{"formula": "Cs3KAu2AsP", "sg": "No. 6", "xc": "PBEsol", "formation energy [eV/atom]": -0.5}
{"formula": "cesium sodium gallium hydride Cs2NaGaH6", "sg": "No. 225", "xc": "PET-MAD-S 1.6+D3(BJ) (machine-learned potential)", "formation energy [eV/atom]": -0.2}
{"formula": "Mn2CrSn", "sg": "F-43m", "xc": "PET-OMat-S (machine-learned potential)", "formation energy [eV/atom]": 0.2}
{"formula": "ordered Sn0.8Ge0.1Si0.1", "sg": "No. 82", "xc": "HSE06", "formation energy [eV/atom]": 0.0}
{"formula": "potassium scandium sulfide KScS2", "sg": "No. 164", "xc": "SCAN", "formation energy [eV/atom]": -2.1}
{"formula": "titanium ruthenium carbide TiRuC", "sg": "No. 31", "xc": "WC", "remark": "doubtful: it includes the strain energy of another functional's geometry", "formation energy [eV/atom]": -0.5}
{"formula": "RhSn2 intermetallic", "sg": "No. 140", "xc": "HSE06", "remark": "doubtful: it includes the strain energy of another functional's geometry", "formation energy [eV/atom]": -0.5}
{"formula": "Al2Ga3BP6", "sg": "No. 25", "xc": "HSE06", "remark": "doubtful: it includes the strain energy of another functional's geometry", "formation energy [eV/atom]": -0.4}
{"formula": "SrYAl4 intermetallic", "sg": "No. 119", "xc": "MS-B86bl", "formation energy [eV/atom]": -0.3}
{"formula": "ordered Cd0.75Hg0.25Te", "sg": "No. 38", "xc": "SCAN+rVV10", "formation energy [eV/atom]": -0.3}
{"formula": "vanadium tantalum boride VTa2B2", "sg": "No. 127", "xc": "SCAN", "formation energy [eV/atom]": -0.7}
{"formula": "magnesium platinum sulfide MgPt3S8", "sg": "No. 166", "xc": "r2SCAN+D3(BJ)", "formation energy [eV/atom]": -0.5}
{"formula": "Zr4AuZn3 intermetallic", "sg": "No. 123", "xc": "AM05", "remark": "doubtful: it includes the strain energy of another functional's geometry", "formation energy [eV/atom]": -0.3}
{"formula": "TiNiIn intermetallic", "sg": "No. 189", "xc": "MACE-MPA-0 (machine-learned potential)", "formation energy [eV/atom]": -0.3}
{"formula": "MgScPt intermetallic", "sg": "No. 63", "xc": "rev-vdW-DF2", "formation energy [eV/atom]": -0.9}
{"formula": "Ba2SrGa2", "sg": "P-3m1", "xc": "vdW-DF3-opt2", "formation energy [eV/atom]": -0.3}